ScRh2NiB [P4/mmm]
functional: r²SCAN+rVV10
density of states N(E) averaged over approximately EF ± 0.2 eV: 0.056 states/eV per atom